Simulation summary

| Formula | Symmetry | Theory | Result |
|---|---|---|---|
| Pd5AgAu4 | P4/mmm, no. 123 | r2SCAN meta-GGA | unscreened plasma energy of free electrons 6.43 eV; least unscreened plasma energy over polarisations 5.71 eV; lowest plasmon 22.44 eV; plasmonic quality −ε1/ε2 at 633 nm 0.45; sunlight absorbed by an opaque piece 35 %; daylight through a 10 nm film 30 % |
| Ba3Ag4In2 | C2/m | r2SCAN meta-GGA | unscreened plasma energy of free electrons 2.85 eV; least unscreened plasma energy over polarisations 2.16 eV; lowest plasmon 8.06 eV; plasmonic quality −ε1/ε2 at 633 nm 0.64; sunlight absorbed by an opaque piece 39 %; daylight through a 10 nm film 41 % |
| Sr2Au4In3 | Cmce, no. 64 | r2SCAN meta-GGA | unscreened plasma energy of free electrons 3.85 eV; least unscreened plasma energy over polarisations 3.63 eV; lowest plasmon 9.26 eV; plasmonic quality −ε1/ε2 at 633 nm 1.1; sunlight absorbed by an opaque piece 25 %; daylight through a 10 nm film 28 % |
| PdCd2Ga | P6_3/mmc, no. 194 | r2SCAN meta-GGA | unscreened plasma energy of free electrons 6.39 eV; least unscreened plasma energy over polarisations 3.93 eV; lowest plasmon 11.56 eV; plasmonic quality −ε1/ε2 at 633 nm 0.14; sunlight absorbed by an opaque piece 34 %; daylight through a 10 nm film 17 % |
| Ag8Zn4In | C2/m, no. 12 | r2SCAN meta-GGA | unscreened plasma energy of free electrons 7.60 eV; least unscreened plasma energy over polarisations 7.07 eV; lowest plasmon 8.49 eV; plasmonic quality −ε1/ε2 at 633 nm 1.3; sunlight absorbed by an opaque piece 18 %; daylight through a 10 nm film 29 % |
| SrAgGe2 | P2_1/m, no. 11 | r2SCAN meta-GGA | unscreened plasma energy of free electrons 3.33 eV; least unscreened plasma energy over polarisations 2.00 eV; lowest plasmon 12.64 eV; sunlight absorbed by an opaque piece 53 %; daylight through a 10 nm film 27 %; width of hyperbolic range 0.14 eV |
| La2Zn4GaAl3 | P-4m2, no. 115 | r2SCAN meta-GGA | unscreened plasma energy of free electrons 4.81 eV; least unscreened plasma energy over polarisations 4.10 eV; lowest plasmon 13.26 eV; plasmonic quality −ε1/ε2 at 633 nm 0.01; sunlight absorbed by an opaque piece 40 %; daylight through a 10 nm film 18 % |
| VNiRuAl | F-43m, no. 216 | r2SCAN meta-GGA | unscreened plasma energy of free electrons 2.12 eV; lowest plasmon 17.22 eV; sunlight absorbed by an opaque piece 46 %; daylight through a 10 nm film 21 %; mean interband ε2 from 800 to 2500 nm 35 |